First-principles data

* LiTl₂CuSiTe₄ [Cm, #8]: r2SCAN+rVV10 computed smallest direct band-gap energy Eg,dir 0.92 eV